The recoil ejection of Cu from the surface of bare Cu(110) slab (θ = 50° from the outward normal, φ random over open azimuths, highest atom Cu with 7 Cu-Cu surface bonds, E_R = 10.89 eV, 0.72 nm² cell, T = 0 K, one trajectory) was studied in r²SCAN molecular dynamics (remark: may be off, as the trajectory didn't conserve energy well), where its mag. moment on the Cu (atomic spheres, 134.02 fs) equals 0.22 μB and its mag. moment on the Cu (atomic spheres, 173.85 fs) equals 0.28 μB. Within HSE06 ΔSCF on r²SCAN+rVV10 geometries, a surface O atom (bonded to H and 2 Zn; accepting an H bond from O; 0.2 Å above the adsorbate-free surface's top heavy atom) beside the adsorbed product of the step O-ZnEt* + H2O2 → O-Zn(OEt)* + H2O (earlier: ZnEt2 binds at O-H and loses Et as C2H6) on (0001) face of wurtzite-structure ZnO after hydroxylation, carrying 5.6 OH bridges per nm² (at a coverage of 0.92/nm²) (remark: its lab check passed, but had no case like this; the slab has an unscreened polarization field; the slab's own field lowers the top's lines by roughly 0.2 eV against the substrate's; the product may have lower forms) is found to have an O 1s BE (vs. E_vac of the adsorbate-free surface, one-point calibration to experiment) of 534.44 eV and an O 1s core-level shift with respect to the substrate line of 1.32 eV. A gain peak (mostly the scissor of NH2 bonded to Ga) in the infrared difference spectrum (after less before, reacting groups only, field normal to the surface, 20 cm-1 line width) of the step N-H* + HfCl4 → N-HfCl3* + HCl on GaN(10-10), with one NH2 on each top Ga and one H on each top N (1.0 nm² cell) was studied in r²SCAN+rVV10 (remark: not checked against measurements; the product may have lower forms), where its infrared intensity per cell of a single line as high as the gain peak equals 3.8 km/mol. Within rev-vdW-DF2//r²SCAN+rVV10, NH₂ adsorbed on hydroxylated α-Al₂O₃(1-102), with 4.1 terminal OH and 4.1 bridging OH per nm² (undissociated, 0.82 molecules/nm²) (remark: not checked against measurements) is found to have an adsorption energy (negative if bound) of -1.69 eV. antipolar o-ZrO₂ (Pbca) with uncompensated V_O on 3.12% of O sites (in its most stable orientation for a coherent match to the (111) plane of the polar polymorph under 0% biaxial strain, Zr₃₂O₆₂ supercell) was studied in r²SCAN+rVV10, where its V per cation equals 33.62 Å³ and its mean in-plane stress (tensile positive) equals 1.0 GPa. Si–N bond cleavage by HF together with H₃O⁺ in the silicon nitride cluster model Si(OH)₃-NHSi(NH₂)₃ in aqueous solution (1 M pre-complexed etchant, +3 explicit H2O, associative route) was studied in ωB97M-V/C-PCM//B3LYP-D4 (remark: this method missed its lab check; ωB97M-V's Si-N barriers are far below those from measured etch rates), where its Gibbs free energy of activation ΔG‡ at 25 °C for the greatest climb from the reactants or any previously reached minimum equals 33.7 kJ mol⁻¹ and its log10 of the Eyring rate constant per bond (s⁻¹) at 25 °C and 1 M preassociated etchant equals 6.9. a shorted capacitor of wurtzite Ga0.67Sc0.33N (0001) between Al-ended IrAl(001) electrodes (8 cation planes thick, ordered alloy with zigzag chains of the rarer cation, CsCl-type IrAl strained to fit the film, abrupt single-domain model) was studied in PBEsol on r²SCAN+rVV10 geometries (remark: the same calculation in r2SCAN+rVV10 missed its lab check; includes any change in the interface's bonding), where its Φ_n(P away from electrode) − Φ_n(P toward electrode) equals -1.13 eV. A complex of a substitutional Se atom and an O interstitial defect in diamond cubic silicon (Fd-3m) (global-minimum configuration found for each charge state) was studied in DD-r²SCAN, where its relaxation volume of the defect with charge 0 equals 15.0 Å³, its minimum dE_f/dε over defect orientations for biaxial tensile strain in the (001) plane, charge state 0 equals -137 meV/%, its largest (most positive or least negative) strain derivative of the formation energy among defect orientations, (001) biaxial tension, q = 0 equals -78 meV/%, its minimum ∂E_form/∂ε over orientations, uniaxial tension along [110] with lateral relaxation, charge state 0 equals -104 meV/% and its highest slope of formation energy vs. tensile strain among defect orientations, uniaxial stress along [110], charge 0 equals -21 meV/%. Within DFT-HSE06, substitutional S on the O site in beta-gallium(III) oxide (on O bonded to 3 Ga at 1.91 Å on average, magnetization 0 μB per cell at charge +4 and 1 μB per cell at charge +3, not the lowest-energy form at charge +4) (remark: it has rearranged away from the named sites; the same atoms are lower as another defect; a lower electronic state was found; one charge is never the lowest (negative U); one vibration describes it poorly; such values missed their lab check) is found to have a S (q = +4, from the q = +3 geometry) of 45, a ħΩ (charge +4, +4/+3 configuration coordinate) of 67 meV and a ħΩ (charge +3, +4/+3 configuration coordinate) of 29 meV. Within LAK on r²SCAN geometries, an In atom (bonded to 6 O at 2.14 to 2.48 Å) in amorphous In-Ga-Zn oxide (In:Ga:Zn = 4:1:1) (defect-free, quenched sample 7) (remark: such values missed their lab check, which had only other elements; a learned potential made the glass) is found to have a nuclear quadrupole interaction constant C_Q(¹¹⁵In) of 178 MHz. Within RPBE//r²SCAN+rVV10, the ligand transfer F* + Hhfac → hfac* + HF, which hands hfac to the added Hf atom (originally bonded to 6 F) on (100) HfF₄ with one additional HfF₄ unit (cell area 1.52 nm²) (remark: not checked against measurements; the product has a lower form) is found to have an energy change from the most tightly bound state found to the separated products of 0.39 eV. Within DFT-r2SCAN, an O atom (bonded to 4 In; 3.08 Å from the defect) at an O vacancy holding two H (charge 0; as two H on metals; the missing O was bonded to 2 In and 1 Zn; nearest metals Zn at 2.0 Å, In at 2.2 Å, In at 2.5 Å, Zn at 2.7 Å and In at 3.5 Å) in amorphous indium zinc oxide with an atomic In:Zn ratio of 5:1 (remark: such values missed their lab check; a learned potential made the glass; includes a lasting rearrangement of the glass) is found to have a ¹⁷O quadrupole coupling constant (C_Q) of -1.95 MHz and a quadrupole asymmetry parameter η of 0.44.